DFT results

When Fe3Sr3SbSi2O14 [#150] is calculated with HSE06, the computed least direct gap is 4.33 eV and the computed band gap with spin-orbit coupling is 4.04 eV.
When Zn2CuSr2Sb3 [#194] is calculated with HSE06, the computed least direct gap is 0.13 eV and the computed band gap with spin-orbit coupling is 0.00 eV.
We ran r²SCAN+rVV10 on Au3As2F18 [#14] and found that its computed least direct gap is 1.21 eV and its computed band gap with spin-orbit coupling is 1.04 eV.
When NaCO2Br [#12] is calculated with HSE06, the computed least direct gap is 5.38 eV and the computed band gap with spin-orbit coupling is 5.21 eV.
We ran HSE06 on Li2HfN2 [P-3m1] and found that its computed least direct gap is 3.86 eV, its computed band gap with spin-orbit coupling is 2.89 eV and its computed least direct gap with spin-orbit coupling is 3.77 eV.
When Co5Ba5O13Cl [#12] is calculated with HSE06, the computed least direct gap is 1.68 eV.
When C20H22MnN12O4 [P-1] is calculated with r²SCAN+rVV10, the computed least direct gap is 2.03 eV.
When SiSeS [#65] is calculated with HSE06, the computed least direct gap is 3.07 eV and the computed band gap with spin-orbit coupling is 3.04 eV.
We ran HSE06 on In2AgSbO6 [#146] and found that its computed least direct gap is 1.64 eV, its computed band gap with spin-orbit coupling is 1.46 eV and its computed least direct gap with spin-orbit coupling is 1.54 eV.
We ran HSE06 on Y2GdSbO7 [#63] and found that its computed least direct gap is 5.15 eV and its computed band gap with spin-orbit coupling is 4.89 eV. When Y2GdSbO7 (pyrochlore, Fd-3m) is measured, the optical gap is 2.44 eV.
We ran HSE06 on Fe2RbCsCl8 [#12] and found that its computed least direct gap is 3.71 eV.
We ran HSE06 on SnK4O4 [#2] and found that its computed least direct gap is 4.07 eV, its computed band gap with spin-orbit coupling is 4.01 eV and its computed least direct gap with spin-orbit coupling is 4.07 eV.
When CrCeSrBaO6 [#1] is calculated with HSE06, the computed least direct gap is 2.37 eV.
When AcIn2NaBr6 [#146] is calculated with HSE06, the computed least direct gap is 4.21 eV, the computed band gap with spin-orbit coupling is 4.11 eV and the computed least direct gap with spin-orbit coupling is 4.17 eV.
When PbBa4O5 [#79] is calculated with HSE06, the computed least direct gap is 3.78 eV, the computed band gap with spin-orbit coupling is 3.37 eV and the computed least direct gap with spin-orbit coupling is 3.75 eV.
We ran HSE06 on Ba5(PO4)3Br [P63/m] and found that its computed least direct gap is 6.77 eV and its computed band gap with spin-orbit coupling is 6.71 eV.